{"formula": "K4ZnCdPbSn", "sg": "Cm, monoclinic", "xc": "GGA-PBEsol", "energy of formation [eV per atom]": -0.16}
{"formula": "ordered Ba0.5Sr0.5CuGe2", "sg": "C2/m, monoclinic", "case": "(2,2) superlattice", "xc": "GGA-PBEsol", "energy of formation [eV per atom]": -0.45}
{"formula": "PbSnTeSe", "sg": "Cm, monoclinic", "xc": "r²SCAN+rVV10", "density [g/cm³]": 7.148, "mean distance to the nearest neighbour [Å]": 2.840, "lattice constant a [Å]": 15.21, "lattice constant b [Å]": 4.373, "lattice constant c [Å]": 9.314, "β of the conventional cell [°]": 127.0}
{"formula": "Cr4In", "sg": "I4/m, tetragonal", "xc": "r²SCAN-L", "remark": "not the ground state; doubtful", "energy of formation [eV per atom]": 0.33}
{"formula": "NaRhSe2", "sg": "R-3m, rhombohedral", "xc": "GGA-PBEsol", "remark": "doubtful", "static permittivity": 18.9}
{"formula": "Mg2CoCd3", "sg": "R-3m, rhombohedral", "xc": "optPBE-vdW", "remark": "doubtful: it includes the strain energy of another functional's geometry", "energy of formation [eV per atom]": 0.11}
{"formula": "ordered Na0.5Li0.5ScS2", "sg": "P3m1, trigonal", "case": "(1,1) superlattice", "xc": "MACE-MPA-0 (machine-learned potential)", "elastic constant C11 [GPa]": 113.4, "elastic constant C12 [GPa]": 30.29, "elastic constant C13 [GPa]": 20.43, "elastic constant C33 [GPa]": 92.52, "elastic constant C44 [GPa]": -24.45, "highest zone-centre vibration of the computed cell [cm⁻¹]": 391.4}
{"formula": "HfTiTe3", "sg": "P21/m, monoclinic", "xc": "GGA-PBEsol", "density of states within about 0.4 eV of the Fermi level [states/eV per atom]": 0.680}
{"formula": "ordered Mo0.5W0.5B2", "sg": "R-3m, rhombohedral", "case": "(2,2) superlattice", "xc": "SevenNet-l3i5 (machine-learned potential)", "elastic constant C44 [GPa]": 115.3, "Poisson's ratio (Hill average)": 0.328, "longitudinal speed of sound in a polycrystal [km/s]": 7.198, "transverse speed of sound in a polycrystal [km/s]": 3.641, "elastic Debye temperature [K]": 578.2}
{"formula": "NbRuIrCu", "sg": "Pmmm, orthorhombic", "xc": "RPA@r²SCAN", "energy of formation [eV per atom]": -0.23}
{"formula": "ordered MgAgAs0.5P0.5", "sg": "P4mm, tetragonal", "case": "(3,3) superlattice", "xc": "GGA-PBEsol", "energy of formation [eV per atom]": -0.30}
{"formula": "Pd4AgAuSn2", "sg": "P4/mmm", "case": "1 + 1 superlattice", "xc": "vdW-DF3-opt2", "calculated band gap [eV]": 0.00}